Computed values

crystal, system, functional, remark, result
amorphous form of InGaZnO₄, "O atom (bonded to 3 In and 1 Ga; 3.80 Å from the defect) at an O vacancy (charge 0; the missing O was bonded to 1 In, 1 Ga and 1 Zn; nearest metals Ga at 1.8 Å, In at 2.1 Å, Zn at 2.4 Å, Ga at 2.8 Å and Ga at 3.2 Å)", LAK on r2SCAN geometries, such values missed their lab check; a learned potential made the glass; it may ionize in a larger cell, nuclear quadrupole coupling constant C_Q of ¹⁷O 1.88 MHz
non-crystalline In–Ga–Zn oxide with [In]:[Ga]:[Zn] = 5:1:3, "O atom (bonded to 1 In, 1 Ga and 1 Zn at 1.82 to 2.03 Å), pristine structure from quench run 2", LAK on r2SCAN geometries, such values missed their lab check; a learned potential made the glass, nuclear quadrupole coupling constant C_Q of ¹⁷O 4.93 MHz
amorphous In-Ga-Zn oxide (In:Ga:Zn = 4:1:1), "O atom (bonded to 3 In; 2.67 Å from the defect) at interstitial H (charge -1; as a hydroxyl; nearest metals In at 2.3 Å, Zn at 2.4 Å, In at 2.5 Å, Zn at 2.5 Å and In at 2.7 Å)", HSE06 on r2SCAN geometries, "such values missed their lab check; a learned potential made the glass; it may ionize in a larger cell; metals trap two of the electrons, and in HSE06 such forms are almost never as stable as charge +1", nuclear quadrupole coupling constant C_Q of ¹⁷O 4.32 MHz
non-crystalline In–Ga–Zn oxide with [In]:[Ga]:[Zn] = 5:1:6, "O atom (bonded to 1 In, 1 Ga and 1 Zn; 3.86 Å from the defect) at an O vacancy (charge +2; the missing O was bonded to 2 In and 1 Ga; nearest metals In at 2.2 Å, Ga at 2.5 Å, Zn at 3.2 Å, Zn at 3.3 Å and In at 3.3 Å)", LAK on r2SCAN geometries, such values missed their lab check; a learned potential made the glass; includes a lasting rearrangement of the glass, nuclear quadrupole coupling constant C_Q of ¹⁷O -4.72 MHz
non-crystalline In–Ga–Zn oxide with [In]:[Ga]:[Zn] = 3:1:2, "O atom (bonded to 3 In and 1 Zn; 3.03 Å from the defect) at an O vacancy holding one H (charge +1; as H on metal; the missing O was bonded to 2 In and 1 Ga; nearest metals In at 2.0 Å, In at 2.4 Å, Ga at 2.4 Å, Ga at 3.2 Å and Zn at 3.5 Å)", HSE06 on r2SCAN geometries, such values missed their lab check; a learned potential made the glass, nuclear quadrupole coupling constant C_Q of ¹⁷O -2.88 MHz
amorphous In-Ga oxide (In:Ga = 1:1), "O atom (bonded to 2 In and 2 Ga; to 2 In and 1 Ga without the defect; 3.44 Å from the defect) at an O vacancy holding one H (charge -1; as H on metal; the missing O was bonded to 1 In and 2 Ga; nearest metals In at 1.5 Å, Ga at 1.7 Å, Ga at 2.7 Å, Ga at 3.5 Å and In at 3.7 Å)", HSE06 on r2SCAN geometries, "such values missed their lab check; a learned potential made the glass; metals trap two of the electrons, and in HSE06 such forms are almost never as stable as charge +1", nuclear quadrupole coupling constant C_Q of ¹⁷O -2.45 MHz
non-crystalline In–Ga–Zn oxide with [In]:[Ga]:[Zn] = 2:1:2, "O atom (bonded to 3 In; 2.83 Å from the defect) at interstitial H (charge -1; as a hydroxyl; nearest metals In at 2.6 Å, Zn at 2.7 Å, In at 2.7 Å, In at 2.7 Å and In at 2.8 Å)", HSE06 on r2SCAN geometries, "such values missed their lab check; a learned potential made the glass; it may ionize in a larger cell; metals trap two of the electrons, and in HSE06 such forms are almost never as stable as charge +1; includes a lasting rearrangement of the glass", nuclear quadrupole coupling constant C_Q of ¹⁷O 4.72 MHz
non-crystalline In–Ga–Zn oxide with [In]:[Ga]:[Zn] = 4:2:3, "O atom (bonded to 1 In, 1 Ga and 1 Zn; to 2 In, 1 Ga and 1 Zn without the defect; 3.30 Å from the defect) at interstitial H (charge -1; as a hydroxyl; nearest metals In at 2.6 Å, In at 2.7 Å, In at 2.8 Å, In at 2.8 Å and Zn at 3.1 Å)", HSE06 on r2SCAN geometries, "such values missed their lab check; a learned potential made the glass; it may ionize in a larger cell; metals trap two of the electrons, and in HSE06 such forms are almost never as stable as charge +1; includes a lasting rearrangement of the glass", nuclear quadrupole coupling constant C_Q of ¹⁷O 4.94 MHz
non-crystalline In–Ga–Zn oxide with [In]:[Ga]:[Zn] = 1:1:2, "O atom (bonded to 1 Ga and 2 Zn; 3.08 Å from the defect) at an O vacancy holding one H (charge +1; as H on metal; the missing O was bonded to 1 In, 1 Ga and 2 Zn; nearest metals In at 2.0 Å, Zn at 2.3 Å, Zn at 2.4 Å, Ga at 2.7 Å and Zn at 3.5 Å)", LAK on r2SCAN geometries, such values missed their lab check; a learned potential made the glass; includes a lasting rearrangement of the glass, nuclear quadrupole coupling constant C_Q of ¹⁷O 4.66 MHz
amorphous In-Ga-O with In:Ga = 1:5, "O atom (bonded to 3 Ga at 1.81 to 1.98 Å) (the higher in coupling of 2 such), pristine structure from quench run 2", LAK on r2SCAN geometries, such values missed their lab check; a learned potential made the glass, nuclear quadrupole coupling constant C_Q of ¹⁷O 3.35 MHz
amorphous form of In₂O₃, "O atom (bonded to 3 In at 2.08 to 2.30 Å), pristine structure from quench run 3", LAK on r2SCAN geometries, "such values missed their lab check; a learned potential made the glass; the sign means little, as η is near 1", nuclear quadrupole coupling constant C_Q of ¹⁷O 5.41 MHz
amorphous In-Ga-O with In:Ga = 3:1, "O atom (bonded to 2 In and 1 Ga; 3.98 Å from the defect) at an O vacancy holding one H (charge +1; as H on metal; the missing O was bonded to 1 In and 2 Ga; nearest metals Ga at 2.1 Å, In at 2.3 Å, Ga at 2.7 Å, Ga at 3.3 Å and In at 3.5 Å)", r²SCAN, "such values missed their lab check; a learned potential made the glass; the sign means little, as η is near 1", nuclear quadrupole coupling constant C_Q of ¹⁷O -4.49 MHz; asymmetry η_Q of the quadrupole coupling tensor 0.90
amorphous Ga-Zn-O with Ga:Zn = 5:1, "O atom (bonded to 2 Ga and 1 Zn; 3.56 Å from the defect) at an O vacancy holding one H (charge -1; as H on metal; the missing O was bonded to 3 Ga; nearest metals Ga at 1.3 Å, Ga at 2.0 Å, Ga at 2.4 Å, Ga at 3.0 Å and Ga at 3.5 Å)", r²SCAN, "such values missed their lab check; a learned potential made the glass; metals trap two of the electrons, and in HSE06 such forms are almost never as stable as charge +1", nuclear quadrupole coupling constant C_Q of ¹⁷O 3.66 MHz; asymmetry η_Q of the quadrupole coupling tensor 0.48
non-crystalline In–Ga–Zn oxide with [In]:[Ga]:[Zn] = 10:1:1, "O atom (bonded to 4 In at 2.14 to 2.22 Å), pristine structure from quench run 3", r2SCAN with semicore states, "such values missed their lab check; a learned potential made the glass; the sign means little, as η is near 1", nuclear quadrupole coupling constant C_Q of ¹⁷O -1.60 MHz
amorphous Ga-Zn-O with Ga:Zn = 2:1, "O atom (bonded to 3 Ga at 1.85 to 2.20 Å), pristine structure from quench run 2", LAK on r2SCAN geometries, such values missed their lab check; a learned potential made the glass, nuclear quadrupole coupling constant C_Q of ¹⁷O 4.32 MHz
amorphous Ga-Zn-O with Ga:Zn = 1:1, "O atom (bonded to 3 Ga; 3.17 Å from the defect) at interstitial H (charge -1; as a hydroxyl; nearest metals Ga at 2.4 Å, Zn at 2.4 Å, Ga at 2.7 Å, Ga at 2.8 Å and Ga at 2.8 Å)", HSE06 on r2SCAN geometries, "such values missed their lab check; a learned potential made the glass; metals trap two of the electrons, and in HSE06 such forms are almost never as stable as charge +1; includes a lasting rearrangement of the glass", nuclear quadrupole coupling constant C_Q of ¹⁷O 5.30 MHz
non-crystalline In–Ga–Zn oxide with [In]:[Ga]:[Zn] = 1:3:6, "O atom (bonded to 4 Zn; 3.21 Å from the defect) at interstitial H (charge +1; as a hydroxyl; nearest metals Zn at 2.2 Å, Zn at 2.4 Å, Zn at 2.4 Å, Ga at 2.6 Å and Zn at 2.8 Å)", LAK on r2SCAN geometries, "such values missed their lab check; a learned potential made the glass; includes a lasting rearrangement of the glass; the sign means little, as η is near 1", nuclear quadrupole coupling constant C_Q of ¹⁷O 2.10 MHz
non-crystalline In–Ga–Zn oxide with [In]:[Ga]:[Zn] = 2:3:1, "O atom (bonded to 1 In and 2 Ga at 1.81 to 2.13 Å), pristine structure from quench run 1", HSE06 on r2SCAN geometries, such values missed their lab check; a learned potential made the glass, nuclear quadrupole coupling constant C_Q of ¹⁷O 5.47 MHz
amorphous form of Ga₂O₃, "O atom (bonded to 3 Ga; 2.94 Å from the defect) at an O vacancy holding one H (charge +1; as H on metal; the missing O was bonded to 3 Ga; nearest metals Ga at 1.8 Å, Ga at 2.0 Å, Ga at 2.3 Å, Ga at 3.1 Å and Ga at 3.2 Å)", r²SCAN, such values missed their lab check; a learned potential made the glass, nuclear quadrupole coupling constant C_Q of ¹⁷O 4.68 MHz; asymmetry η_Q of the quadrupole coupling tensor 0.27
amorphous In-Zn-O with In:Zn = 1:5, "O atom (bonded to 1 In and 3 Zn; 3.35 Å from the defect) at an O vacancy (charge +2; the missing O was bonded to 4 Zn; nearest metals Zn at 2.1 Å, Zn at 2.5 Å, Zn at 2.6 Å, Zn at 2.7 Å and Zn at 3.7 Å)", LAK on r2SCAN geometries, such values missed their lab check; a learned potential made the glass; includes a lasting rearrangement of the glass, nuclear quadrupole coupling constant C_Q of ¹⁷O -1.51 MHz
non-crystalline In–Ga–Zn oxide with [In]:[Ga]:[Zn] = 2:2:1, "O atom (bonded to 1 In, 1 Ga and 1 Zn; 2.52 Å from the defect) at interstitial H (charge -1; as H on metal; nearest metals Zn at 1.6 Å, In at 2.3 Å, In at 2.6 Å, Ga at 3.4 Å and In at 3.6 Å)", LAK on r2SCAN geometries, such values missed their lab check; a learned potential made the glass; usually not the lowest form at this charge, nuclear quadrupole coupling constant C_Q of ¹⁷O 6.04 MHz
non-crystalline In–Ga–Zn oxide with [In]:[Ga]:[Zn] = 1:4:1, "O atom (bonded to 1 In and 2 Ga at 1.83 to 2.16 Å) (the lower in coupling of 2 such), pristine structure from quench run 1", r²SCAN, such values missed their lab check; a learned potential made the glass, nuclear quadrupole coupling constant C_Q of ¹⁷O 4.06 MHz; asymmetry η_Q of the quadrupole coupling tensor 0.49
amorphous In-Ga-Zn oxide (In:Ga:Zn = 1:1:4), "O atom (bonded to 2 In and 1 Zn; 3.51 Å from the defect) at an O vacancy (charge 0; the missing O was bonded to 1 In, 1 Ga and 1 Zn; nearest metals In at 1.1 Å, Zn at 1.8 Å, Ga at 2.9 Å, Zn at 3.1 Å and Zn at 3.3 Å)", LAK on r2SCAN geometries, such values missed their lab check; a learned potential made the glass, nuclear quadrupole coupling constant C_Q of ¹⁷O 5.15 MHz
amorphous In-Ga-Zn oxide (In:Ga:Zn = 3:1:1), "O atom (bonded to 3 In and 1 Zn; 3.44 Å from the defect) at an O vacancy holding one H (charge -1; as H on metal; the missing O was bonded to 2 In and 1 Zn; nearest metals Ga at 1.1 Å, Zn at 1.8 Å, Zn at 2.0 Å, In at 3.3 Å and Zn at 3.4 Å)", LAK on r2SCAN geometries, "such values missed their lab check; a learned potential made the glass; it may ionize in a larger cell; metals trap two of the electrons, and in HSE06 such forms are almost never as stable as charge +1", nuclear quadrupole coupling constant C_Q of ¹⁷O -1.68 MHz